First-principles data

At the hybrid DFT (HSE06) level, RbCrSe2O8 (space group #147) shows a largest single-site spin moment (m_max) of 2.855 μB.
According to TASK, Sr2OsBiO6 (space group R-3) has a largest single-site spin moment (m_max) of 2.328 μB.
According to hybrid DFT (HSE06), Mn2CoAl (space group #216) has a largest single-site spin moment (m_max) of 3.738 μB.
At the DFT (r2SCAN) level, AgMnInTe3 (space group #8) (spin spiral with a rotation angle of 120°) shows a largest single-site spin moment (m_max) of 4.360 μB and a ΔE vs. the calculation with initially parallel spins of -24.62 meV per Mn atom.
According to TASK, Ba2ScFeO6 (space group #225) has a largest single-site spin moment (m_max) of 2.830 μB.
According to PBEsol+U, Li14Mn2O9 (space group P-3) (+1% biaxial strain in the (0001) plane) has a largest single-site spin moment (m_max) of 4.463 μB.
At the hybrid DFT (HSE06) level, Pu2O2S (space group P-3m1) shows a largest single-site spin moment (m_max) of 4.302 μB.
According to HLE17, MnAl2TiO6 (space group #146) (biaxial ε∥ = +1%, (0001) plane) (remark: not the ground state) has a largest single-site spin moment (m_max) of 4.599 μB.